Computed values

crystal & case & theory & remark & result \\
\hline
amorphous oxide with a metal composition of In:Ga:Zn = 2:1:3 & O atom (neighbours Zn at 1.92 Å (which has 4 O), Ga at 2.07 Å (5 O), Zn at 2.24 Å (5 O), In at 2.30 Å (5 O), In at 2.34 Å (5 O); 2.88 Å from the defect) at an O vacancy (charge +2; the missing O was bonded to 3 In and 1 Zn; nearest metals In at 2.3 Å, In at 2.3 Å, In at 2.4 Å, Zn at 2.8 Å and Zn at 3.3 Å), broadening of 1 eV, energy axis shifted so the ZnO peak matches experiment & LAK with a full core hole on r²SCAN geometries & not checked against measurements; a learned potential made the glass & σ_peak (O K-edge absorption, 1st of 3 peaks) 0.96 Mb; absolute height of the 2nd of 3 peaks in the oxygen K-edge absorption spectrum 0.85 Mb; O K-edge absorption cross section at the 3rd of 3 peaks 0.69 Mb \\
hexagonal GaN & Si-on-N substitution (SiN), uncharged defect with 1 unpaired spin, mean over directions & HSE06 (partly with r²SCAN force constants) + T-matrix and Boltzmann transport & the same calculation in r2SCAN missed its lab check; leaves out scattering by the defect's spin or reorientation; the change in the bonds probably reaches beyond the atoms calculated; from a small supercell, whose images affect the defect strongly & concentration of defects at which the phonon thermal conductivity at 300 K falls by 10% 2.2e+18 cm^-3; concentration of defects at which the phonon thermal conductivity at 300 K falls by 50% 3.4e+19 cm^-3 \\
one Ar atom on free-standing graphene with a divacancy whose 4 rim atoms each carry one H & at the top of the permeation barrier & r²SCAN+rVV10 & - & harmonic wavenumber ν̃ of the highest-frequency guest mode (rigid membrane) 379 cm^-1; 2nd highest harmonic wavenumber of the guest with the sheet frozen 286 cm^-1 \\
bixbyite In2O3(111) with a bridging hydroxyl coverage of 3.4 OH/nm² & reaction O-SnBr3* + H2O → O-SnBr2(OH)* + HBr (co-reactant's ligand exchange; following O-H* + SnBr4 → O-SnBr3* + HBr; the grafted Sn is bonded to one O and one OH of the surface), surface cell area 1.78 nm² & r²SCAN+rVV10 & - & ZPE correction to the activation barrier, relative to the adsorbed state -0.16 eV; ZPE correction to the transition state energy, referenced to the separated reactants -0.04 eV; zero-point energy correction to the adsorption energy before reaction 0.11 eV; ΔZPE of reaction (separated reactants → separated products) -0.05 eV \\
gas-phase dissociation GaF3(SMe2) → GaF2(SMe2) + F & - & CCSD(T)//ωB97X-D3(BJ) & not checked against measurements & bond dissociation energy at 0 K 5.65 eV \\
the aqueous cleavage of the Si-N bond of Si(NHSiH3)2(NH2)-NHSiH3 (a cluster model of silicon nitride) by HO2⁻ (keeping its O-O bond) & 3 further explicit waters, etchant at 1 mol/L, associative path & ωB97M-V/SMD//B3LYP-D4 & this method missed its lab check & relative Gibbs energy of the post-reaction complex (25 °C, separated reactants as zero) -27.0 kJ/mol \\
surface reaction CH3CH2C(O)CHCCCH_ads → CH2CH2C(O)CHCCCH_ads + H_ads on single-crystal Ir(100) & - & RPBE//rev-vdW-DF2 & not checked against measurements & ΔE of reaction with adsorbates at infinite separation -0.13 eV \\
amorphous SiOₓ with x = 1.5 (modelled as Si44O66) & reaction Si-O + NH3 → Si-NH2 + H-O of one molecule with one Si-O bond, at one 1.63 Å bond picked as typical, with the attacked Si bonded to 4 O, and the leaving O to 2 Si at an angle of 156° to the bond & PBE0-D3(BJ) on r²SCAN+rVV10 geometries & not checked against measurements; the glass is a bond-switching model & energy of the molecular precursor state relative to the gas-phase molecule plus the empty glass -0.35 eV \\
pristine TiN (100) facet & I atom (bonded to Ti of the surface) of reacted SiI4 (split into I3Si (on Ti) and I (on Ti)), 0.86 nm⁻² coverage & PBEsol ΔSCF on r²SCAN+rVV10 geometries & its lab check passed, but had no case like this; other products may be lower & BE(I 3d5/2) relative to the Fermi edge with single-line experimental calibration 618.92 eV \\
an O vacancy near the interface of amorphous Al2O3 on bixbyite In2O3(001) & 1.1 Å into the amorphous Al2O3 from interface 2, at a site bonded to 3 Al + 1 In, Fermi level at the VBM of bixbyite In2O3, against O2 molecules & r²SCAN & one site in one model; not checked against measurements & formation energy for a defect charge of 0 5.55 eV \\
CH2C(C)CH2 on Al-terminated Ni2Al3(10-11) & - & rev-vdW-DF2 & - & smallest bond length between C of the adsorbate and Al of the surface 1.95 Å; length of the longest C-C bond within the adsorbed species 1.46 Å; longest C–H bond in the adsorbed species 1.10 Å \\
amorphous SiO2 with 4.1 OH per nm² & band of the bend of OH bonded to Si (the higher in wavenumber of 2 such; 2 modes per cell) at the reacting site before the step O-H* + O-MoCl4* → (O)2MoCl3* + HCl (earlier: MoCl5 binds at O-H and loses Cl as HCl), 1.5 nm² cell & GGA-PBEsol & not checked against measurements; one small patch, and a learned potential made the glass & I_IR per cell (E ⊥ surface) 22 km/mol \\